Calculated properties

Formula  Symmetry  System  Method  Remark  ΔHf [eV per atom]  observed
Na6AsBi  P-6m2, hexagonal  -  SevenNet-0 (machine-learned potential)  -  -0.39  -
Sb3AsS3  R3m  -  GGA-PBE  doubtful: it includes the strain energy of another functional's geometry  -0.07  -
ZrSiO4  P-4m2, tetragonal  -  MACE-MPA-0 (machine-learned potential)  -  -2.69  ZrSiO4 (phase not stated): formation enthalpy -2033.4 kJ/mol (298 K)
Co2NiSn2S2  C2/m, monoclinic  -  GGA-PBE  -  -0.31  -
Si2Ge2C  Cm, monoclinic  -  GGA-PBE  -  0.32  -
Ni3Si  Pm-3m  -  LAK  -  -0.32  formation enthalpy -35.5 kcal/mol (β', cubic)
MgCdZn2Te4  Cm, monoclinic  -  SevenNet-0 (machine-learned potential)  -  -0.59  -
Li2Zr2MnF14  C2/m  -  PBE+U  -  -3.42  -
cubic PbTiO3  -  started as Pm-3m  GGA-PBE  -  -2.25  PbTiO3 (macedonite, P4mm): formation enthalpy -1198.7 kJ/mol (298.15 K)
NbW2Ga6  C222, orthorhombic  -  GGA-PBE  doubtful: it includes the strain energy of another functional's geometry  0.09  -
Cu6NBr3  Fm-3m  -  PET-OMat-S (machine-learned potential)  -  0.20  -
Zr2Mn12As7  P-6, hexagonal  -  GGA-PBE  -  -0.34  -
MgCdSSe  P3m1, trigonal  -  WC  -  -0.94  -
SrCdO2  R-3m, rhombohedral  -  DFT-LDA  -  -2.21  -
VSeTe  P-6m2, hexagonal  -  SevenNet-l3i5 (machine-learned potential)  doubtful: it includes the strain energy of another functional's geometry  -0.48  -
In2Ga3PSb4  R3m, rhombohedral  -  PW91  -  -0.12  -
Nb3Ge  Pm-3m, cubic  -  PET-OMat-S (machine-learned potential)  -  -0.18  -
VHf2S3Se3  P3m1, trigonal  -  GGA-PBEsol  doubtful: it includes the strain energy of another functional's geometry  -1.23  -
MnPtNi6  P4/mmm, tetragonal  -  WC  doubtful: it includes the strain energy of another functional's geometry  -0.06  -
In5AlN2Sb4  P3m1, trigonal  -  GGA-PBE  -  0.21  -
NiPtAu2  P-6m2, hexagonal  -  GGA-PBE  -  0.12  -
Sr2FeH6  Fm-3m, cubic  -  GGA-PBEsol  -  -0.58  -
In2GaAlO4  P-3m1  -  GGA-PBEsol  -  -1.89  -
HfZrCr4N6  P3m1, trigonal  -  RPBE  doubtful: it includes the strain energy of another functional's geometry  -0.88  -